Q: What does PBEsol give for Au5Si (P-62m)?
A: The D(E) averaged from about 0.2 eV below to about 0.2 eV above E_F is 0.345 states/eV per atom.

Q: What does HSE12s give for MoP (P-6m2)?
A: The D(E) averaged from about 0.2 eV below to about 0.2 eV above E_F is 0.307 states/eV per atom and the mean Fermi speed is 7.673 10⁵ m/s.

Q: What does r2SCAN+SOC give for HfTa2CN2 (#71)?
A: The D(E) averaged from about 0.2 eV below to about 0.2 eV above E_F is 0.279 states/eV per atom.

Task: estimate the SCAN result for Ga2AlN2As (#156).
Answer: D(E) averaged from about 0.2 eV below to about 0.2 eV above E_F 0.134 states/eV per atom

Q: What does LDA give for YAu2Ge2 (#139)?
A: The D(E) averaged from about 0.2 eV below to about 0.2 eV above E_F is 0.251 states/eV per atom.

Q: What does LAK give for Ca4Pd (#221)?
A: The D(E) averaged from about 0.2 eV below to about 0.2 eV above E_F is 0.678 states/eV per atom.

Task: estimate the WC result for D022 VNi3 (#139) ([100]–[001] shear strain: +3.38%).
Answer: D(E) averaged from about 0.2 eV below to about 0.2 eV above E_F 0.671 states/eV per atom and mean Fermi speed 2.708 10⁵ m/s

Task: estimate the rMS-RPBEl result for TaNi2B2 (#139) (with the lattice vectors of HfNi2B2).
Answer: D(E) averaged from about 0.2 eV below to about 0.2 eV above E_F 0.625 states/eV per atom